DFT results

## TaNbO5 (Cm), (010) surface, 5.8 Å film
PBE results
mean distance to the closest neighbouring atom: 1.873 angstrom
film thickness (nucleus to nucleus): 5.171 angstrom
closest atom–atom distance: 1.796 angstrom

## C5Si3Ti2 (R3m), neutral silicon monovacancy (site 3 of 3), 40 atoms per supercell, pure elements as reference
SevenNet-l3i5+D3(BJ) (machine-learned potential) results
remark: doubtful: the cell, or its vacuum, may be too small for this result
formation enthalpy: 5.38 eV

## Ac4Ge2HgLi (R-3m), substitutional magnesium impurity at the mercury site, 1-in-4 replacement
r2SCAN results
lattice parameter a: 5.590 angstrom
c: 27.52 angstrom
doped-site bond distance d_avg, averaged over the 8 nearest neighbours: 3.438 angstrom
volumetric strain based on volume per atom: -0.032 %

## MgS2Se2Zn3 (P3m1), (11-20) facet, 6.0 Å thick layer
PBEsol+D3(BJ) results
ionisation energy: 6.04 eV

## SiSe2 (I-42d), (110) surface, 6.3 Å film
PBE results
ionisation energy: 6.12 eV

## PbSn2SSe2 (P-3m1), neutral Sn vacancy, 24-atom cell, from the pure elements
WC results
remark: doubtful: it includes the strain energy of another functional's geometry
formation enthalpy: 1.16 eV

## GeSi11 (P3m1), neutral Si vacancy (site 10 of 11), 36-atom cell, Si-rich
PBE results
formation enthalpy: 3.47 eV

## MoTe8W3, 2D slab
MACE-MPA-0 (machine-learned potential) results
enthalpy of formation: -0.17 eV atom⁻¹

## chalcopyrite As2BeSi, (110) facet, 3.8 Å thick layer
PBEsol results
ionisation energy: 5.58 eV

## Cd2MgO6Zn3 (C2)
SevenNet-0 (machine-learned potential) results
enthalpy of formation: -1.50 eV atom⁻¹

## MgO (Fm-3m), (001) surface, 8.5 Å film
PBEsol+D3(BJ) results
ionisation energy: 5.31 eV
lab value: MgO (Fm-3m): ionisation energy 9.1 eV (UPS)

## CaF2-type cobalt disilicide, substitutional aluminum impurity at the silicon site, 1-in-16 replacement
rev-vdW-DF2 results
density of states within about 0.4 eV of the Fermi energy: 0.391 states/eV per atom

## O6Sr2TiZr (I4/m), (100) facet, 5.6 Å thick layer
PBE+U results
remark: doubtful: it includes the strain energy of another functional's geometry
surface formation energy: 1.03 J m-2

## AgInLiPd (F-43m), (110) facet, 4.5 Å thick layer
PBE results
theoretical bandgap energy: 0.00 eV

## HZO (Cmmm), (010) facet, 13.8 Å thick layer
PBE results
surface formation energy: 0.85 J m-2

## CHf5N4 (R-3m)
PBE results
density of states within about 0.4 eV of the Fermi energy: 0.255 states/eV per atom